## As4 Hg1 In4 Se1 (R3m), lead atom occupying an indium lattice site (Pb<sub>In</sub>) (site 2 of 4), 6.25% Pb
HSE06 results
calculated energy gap between occupied and unoccupied states: 0.000 eV

## Ge2 S9 Se1 Sn8 (P1)
rMS-RPBEl results
remark: doubtful: the k-points may have missed a band edge, or a crossing of bands
calculated energy gap between occupied and unoccupied states: 0.103 eV

## antiperovskite Ca<sub>3</sub>SnO, silicon atom occupying a tin lattice site (Si<sub>Sn</sub>), 1 in 8
r2SCAN+D3(BJ) results
calculated energy gap between occupied and unoccupied states: 0.118 eV

## ordered Cd<sub>0.625</sub>Hg<sub>0.375</sub>Te (Cm), aluminum atom occupying a mercury lattice site (Al<sub>Hg</sub>) (site 3 of 3), 1 in 9
PBEsol results
calculated energy gap between occupied and unoccupied states: 0.000 eV

## As4 In6 N1 P1 (C2), neutral arsenic vacancy (V<sub>As</sub>) (site 2 of 4), 36-atom cell
r2SCAN+D4 results
calculated energy gap between occupied and unoccupied states: 0.000 eV

## Cl6 Nb1 Rb1 (R-3m), sulfur atom occupying a chlorine lattice site (S<sub>Cl</sub>), 1 in 24
HSE06 results
calculated energy gap between occupied and unoccupied states: 1.435 eV
cell spin magnetic moment: 1 μ_B
highest spin moment of any atom: 0.597 μ_B

## C54 RuAl<sub>2</sub>, lithium atom occupying an aluminum lattice site (Li<sub>Al</sub>), 1 in 16
r2SCAN results
calculated energy gap between occupied and unoccupied states: 0.000 eV

## C40 chromium disilicide, erbium atom occupying a chromium lattice site (Er<sub>Cr</sub>), 1 in 9
r2SCAN results
calculated energy gap between occupied and unoccupied states: 0.000 eV

## Al3 As2 B1 P2 (Pmm2), neutral phosphorus on the boron site (P<sub>B</sub>), 72-atom cell
r2SCAN results
calculated energy gap between occupied and unoccupied states: 0.000 eV
calculated largest energy gap near the Fermi level: 0.235 eV

## stannite-type Cu<sub>2</sub>CdGeTe<sub>4</sub>, gallium atom occupying a cadmium lattice site (Ga<sub>Cd</sub>), 1 in 5
LDA results
calculated energy gap between occupied and unoccupied states: 0.000 eV

## Li5CuO4 (C2/m), neutral Li vacancy (site 2 of 3), 40-atom cell
HISS results
remark: doubtful: the k-points may have missed a band edge, or a crossing of bands
calculated energy gap between occupied and unoccupied states: 0.098 eV

## Ge2 I6 Sr1, neutral germanium on the iodine site (Ge<sub>I</sub>) (next to 1 Ge and 2 Sr) in a sheet, 27-atom cell
HSE12s results
calculated energy gap between occupied and unoccupied states: 1.357 eV
cell spin magnetic moment: 3 μ_B
highest spin moment of any atom: 0.883 μ_B

## Al1 As2 Ga5 Sb4 (Cm), neutral arsenic vacancy (V<sub>As</sub>) (next to 4 Ga), 36-atom cell
PBEsol results
remark: doubtful: a label or description may not fit the structure that was computed
calculated energy gap between occupied and unoccupied states: 0.000 eV

## Cl5 Fe1 Tl3 (Fmmm)
HSE12s results
calculated energy gap between occupied and unoccupied states: 3.852 eV
highest spin moment of any atom: 3.655 μ_B

## monoclinic CaGe<sub>2</sub>O<sub>5</sub>, gold atom occupying a germanium lattice site (Au<sub>Ge</sub>) (4-fold site), 1 in 8
PBEsol results
calculated energy gap between occupied and unoccupied states: 0.133 eV

## Cd2 Ra1 Sb2 (P-3m1), indium atom occupying a cadmium lattice site (In<sub>Cd</sub>), 1 in 12
r2SCAN results
calculated energy gap between occupied and unoccupied states: 0.000 eV

## Cd5HgS6 (P2), Bi substituting for S (next to 4 Cd), 1 in 12
DD-RSH-CAM results
calculated energy gap between occupied and unoccupied states: 0.000 eV

## stannite-type Cu<sub>2</sub>HgGeS<sub>4</sub>, molybdenum atom occupying a germanium lattice site (Mo<sub>Ge</sub>), 1 in 5
HSE06 results
calculated energy gap between occupied and unoccupied states: 0.798 eV

## Al2 Ga3 N6 Sc1 (P-4m2), zinc atom occupying a gallium lattice site (Zn<sub>Ga</sub>) (site 1 of 2), 1 in 12
HSE06 results
calculated energy gap between occupied and unoccupied states: 0.000 eV
highest spin moment of any atom: 0.206 μ_B

## silver thioarsenate (Ag<sub>3</sub>AsS<sub>4</sub>) (Pmn2<sub>1</sub>)
HSE06 results
calculated energy gap between occupied and unoccupied states: 1.564 eV

## Pb5 S4 Se4 Sn3 (Pmm2), indium atom occupying a tin lattice site (In<sub>Sn</sub>) (site 3 of 3), 1 in 6
HSE06 results
calculated energy gap between occupied and unoccupied states: 0.000 eV

## Mg2AgF5 (Cmcm), neutral F vacancy (site 1 of 3), 48-atom cell
GW (G0W0 from r2SCAN) results
calculated energy gap between occupied and unoccupied states: 2.637 eV

## KNaRu2O6 (C2/c), Cs substituting for K, 1 in 4
r2SCAN results
remark: not the ground state; doubtful: two programs disagree under PBEsol
calculated energy gap between occupied and unoccupied states: 0.907 eV

## titanium disulfide (TiS<sub>2</sub>) (I4<sub>1</sub>/amd), molybdenum atom occupying a titanium lattice site (Mo<sub>Ti</sub>), 1 in 8
HLE17 results
calculated energy gap between occupied and unoccupied states: 0.000 eV

## scandium bromide (ScBr<sub>3</sub>), selenium atom occupying a bromine lattice site (Se<sub>Br</sub>) in a sheet, 4.17% Se
sX-LDA results
calculated energy gap between occupied and unoccupied states: 1.702 eV
cell spin magnetic moment: 1 μ_B
highest spin moment of any atom: 0.584 μ_B

## Bi1 Br4 Te2 (P-1), antimony atom occupying a tellurium lattice site (Sb<sub>Te</sub>) (site 2 of 2), 1 in 8
HSE06+D3(BJ) results
calculated energy gap between occupied and unoccupied states: 0.841 eV
cell spin magnetic moment: 1 μ_B
highest spin moment of any atom: 0.329 μ_B

## Li2MgCdBi2 (P-4m2), neutral Li interstitial, 24-atom cell
HSE06 results
calculated energy gap between occupied and unoccupied states: 0.000 eV

## ordered Hg<sub>0.75</sub>Zn<sub>0.25</sub>Se (I-42m)
rev-vdW-DF2 results
calculated energy gap between occupied and unoccupied states: 0.000 eV

## cubic Rb2PdI6 (rubidium hexaiodopalladate) (Fm-3m, No. 225), substitutional Ba on the Rb site (BaRb), 1-in-8 replacement
PBEsol results
calculated energy gap between occupied and unoccupied states: 0.000 eV

## Pb3SnSSe3 (Amm2), neutral Sn-on-S antisite, 32-atom cell
SCAN+rVV10 results
calculated energy gap between occupied and unoccupied states: 0.000 eV

## Al1 As2 In3 P2 (P3m1), neutral arsenic vacancy (V<sub>As</sub>) (next to 4 In), 32-atom cell
r2SCAN results
remark: doubtful: the moment doesn't fit the electron count, so bands are partly filled on this k-mesh
calculated energy gap between occupied and unoccupied states: 0.000 eV

## ordered Zr<sub>0.2</sub>Ti<sub>0.8</sub>S<sub>2</sub> (P-3m1), arsenic atom occupying a sulfur lattice site (As<sub>S</sub>) (site 3 of 5), 1 in 30
optB88-vdW results
calculated energy gap between occupied and unoccupied states: 0.000 eV